Calculated properties

hybrid DFT (HSE06) run on N1 O1 P1 (space group C2) finished: theoretical VBM–CBM gap = 6.98 eV
r²SCAN+rVV10 run on Pb1 Pt2 (space group I4/mmm) finished: volume per atom = 20.3 A^3/atom
r²SCAN with independent particles and HSE06's gap, where absorption reaches 1 per μm run on Ca1 N4 Si2 Sr1 (space group I-4), gap: HSE06, wavelength: 589, thickness: 500 (remark: by direct transitions alone, 0.24 eV above the indirect gap) finished: photon energy at which the absorption coefficient reaches 1 μm⁻¹ = 5.24 eV
hybrid DFT (HSE06) run on Li1 N1 Se1 Zr1 (space group Pmmn) finished: theoretical VBM–CBM gap = 2.20 eV
DFT (r2SCAN) run on Ge1 H3 Rb1 (space group P21/m) finished: phonon frequency ω of the strongest Raman-active mode with 1500 < ω < 3000 cm⁻¹ = 1791 1/cm, Raman scattering efficiency of the strongest peak in the 1500–3000 cm⁻¹ range = 984.8 10⁻⁹ per cm and steradian, total Raman dS/dΩ (non-LO modes, 1500–3000 cm⁻¹) = 1802.6 10⁻⁹ per cm and steradian, integrated intensity of the strongest Raman peak between 1500 and 3000 cm⁻¹ relative to the whole spectrum = 30 %
hybrid DFT (HSE06) run on Cs3 Na1 Se2 (space group Cmcm) finished: theoretical VBM–CBM gap = 2.50 eV
DFT (r2SCAN) run on Ag1 P1 Pd5 (space group P4/mmm) finished: 300 K resistivity of 8-nm-wide square nanowires calculated with the r²SCAN functional = 23.7 μΩ cm
r²SCAN+rVV10 with independent particles and HSE06's gap, where absorption reaches 1 per μm run on Br4 Cl1 Cs1 (space group P21/m) (remark: by direct transitions alone, 0.30 eV above the indirect gap) finished: photon energy at which the absorption coefficient reaches 1 μm⁻¹ = 3.47 eV